r2SCAN meta-GGA run on NbP2 (C2/m, no. 12), interstitial He finished: M_tot(host cell + one He atom) − M_tot(host cell) = 0.00 Bohr magnetons
r2SCAN meta-GGA run on La2Pd7Al12 (P-6, no. 174), interstitial He finished: M_tot(host cell + one He atom) − M_tot(host cell) = 0.00 Bohr magnetons
r2SCAN meta-GGA run on MoZn7 (Fm-3m, no. 225), interstitial He finished: M_tot(host cell + one He atom) − M_tot(host cell) = 0.00 Bohr magnetons
r2SCAN meta-GGA run on CrB-type ZrSi, interstitial He finished: M_tot(host cell + one He atom) − M_tot(host cell) = 0.00 Bohr magnetons
DFT-LDA run on ZrNb5C6 (C2/m), interstitial He finished: M_tot(host cell + one He atom) − M_tot(host cell) = 0.00 Bohr magnetons
OFR2 run on Ni7Ru (Fm-3m, no. 225), interstitial He finished: M_tot(host cell + one He atom) − M_tot(host cell) = 1.11 Bohr magnetons
r2SCAN meta-GGA run on NaCl-type ThSb, interstitial He finished: M_tot(host cell + one He atom) − M_tot(host cell) = 0.00 Bohr magnetons
r2SCAN meta-GGA run on Hf2Ti3Si4 (P2_1/c, no. 14), interstitial He finished: M_tot(host cell + one He atom) − M_tot(host cell) = 0.00 Bohr magnetons
r2SCAN meta-GGA run on HfAsS (Immm, no. 71), interstitial He finished: M_tot(host cell + one He atom) − M_tot(host cell) = 0.00 Bohr magnetons
r2SCAN meta-GGA run on Hf2ZrGaN (Cmcm, no. 63), interstitial He finished: M_tot(host cell + one He atom) − M_tot(host cell) = 0.00 Bohr magnetons
r2SCAN meta-GGA run on Mg2Rh (I4/mmm, no. 139), interstitial He finished: M_tot(host cell + one He atom) − M_tot(host cell) = 0.00 Bohr magnetons
r2SCAN meta-GGA run on Y3Ir2Si3 (Cmcm, no. 63), interstitial He finished: M_tot(host cell + one He atom) − M_tot(host cell) = 0.00 Bohr magnetons